Calculations on Fe5 Pt3 [Cmmm] with r2SCAN yield a DOS at the Fermi level of 0.55 per eV per atom.

Calculations on Ba4 Ni1 Zn3 [Pmm2] with r2SCAN yield a DOS at the Fermi level of 0.81 per eV per atom.

With r2SCAN, we obtain for C36 TiCo2 a DOS at the Fermi level of 0.93 per eV per atom.

With r2SCAN, we obtain for Ca1 Ge1 Rh2 Si1 [P4/nmm] a DOS at the Fermi level of 0.40 per eV per atom.

Calculations on Ni3 Pt1 [C2/m] with r2SCAN yield a DOS at the Fermi level of 0.75 per eV per atom.

Calculations on Ba2Rh3PdSn4 [P-4m2] with r2SCAN yield a DOS at the Fermi level of 0.71 per eV per atom.

With r2SCAN+rVV10, we obtain for Au2 Ba6 Zn1 [Fmmm] a DOS at the Fermi level of 0.93 per eV per atom.

Calculations on Al2 Au2 Cu1 [Pmmn] with r2SCAN yield a DOS at the Fermi level of 0.31 per eV per atom.

With r2SCAN, we obtain for Ba2NiSi3 [P-62m] a DOS at the Fermi level of 0.43 per eV per atom.

Calculations on B1 Ca1 N1 Ru1 [P4/nmm] with r2SCAN yield a DOS at the Fermi level of 0.40 per eV per atom.

Calculations on Hf5 Ni2 Pt1 [Ibam] with r2SCAN yield a DOS at the Fermi level of 0.96 per eV per atom.

With r2SCAN+rVV10, we obtain for As4 Pd1 Sr3 [Immm] a DOS at the Fermi level of 0.19 per eV per atom.

With r2SCAN, we obtain for Mg2 Ni1 Pt1 [Cmmm] a DOS at the Fermi level of 0.24 per eV per atom.

Calculations on Au1 N1 Ti3 [Cmcm] with r2SCAN yield a DOS at the Fermi level of 0.70 per eV per atom.

With r2SCAN, we obtain for Ba4 Pd1 Rh1 [P2_1/c] a DOS at the Fermi level of 0.74 per eV per atom.

Calculations on In1 Mg3 Sn4 [P4/mmm] with r2SCAN yield a DOS at the Fermi level of 0.45 per eV per atom.

Calculations on Co1 Pt1 V6 [Pm-3] with r2SCAN yield a DOS at the Fermi level of 0.87 per eV per atom.

With r2SCAN, we obtain for ordered Sr0.875Ca0.125 [Fm-3m] a DOS at the Fermi level of 0.72 per eV per atom.

Calculations on Au4 Ca2 Ga3 Zn1 [P-4m2] with r2SCAN yield a DOS at the Fermi level of 0.44 per eV per atom.

With r2SCAN, we obtain for Er3 Fe2 Ge3 [Cmcm] a DOS at the Fermi level of 0.51 per eV per atom.

With r2SCAN, we obtain for BaNi3Si2 [C2/m] a DOS at the Fermi level of 0.62 per eV per atom.

Calculations on Ag1 Pt4 [Immm] with r2SCAN yield a DOS at the Fermi level of 1.19 per eV per atom.

With r2SCAN, we obtain for Al2 Pd8 Ti1 [Immm] a DOS at the Fermi level of 0.42 per eV per atom.

Calculations on RhIrPd2 [R3m] with r2SCAN yield a DOS at the Fermi level of 1.19 per eV per atom.

With r2SCAN, we obtain for As4 Ge1 S3 Y8 [R-3m] a DOS at the Fermi level of 0.21 per eV per atom.

With r2SCAN, we obtain for Ta4 V9 [R-3m] a DOS at the Fermi level of 0.97 per eV per atom.

With r2SCAN, we obtain for IrCu3 [P4/nmm] a DOS at the Fermi level of 0.38 per eV per atom.

With r2SCAN, we obtain for ordered Mg1.5Cd1.5Rh [P-62m] a DOS at the Fermi level of 0.39 per eV per atom.

With r2SCAN, we obtain for Ni6 Sb1 Sn1 [P4/mmm] a DOS at the Fermi level of 0.45 per eV per atom.

Calculations on Ag5 Ba2 Zn4 [C2/m] with r2SCAN yield a DOS at the Fermi level of 0.39 per eV per atom.

With r2SCAN+rVV10, we obtain for B2 Ca2 Co1 Fe1 [P-4m2] a DOS at the Fermi level of 0.56 per eV per atom.

Calculations on Co6 Fe5 Ti1 [Cmmm] with r2SCAN yield a DOS at the Fermi level of 0.42 per eV per atom.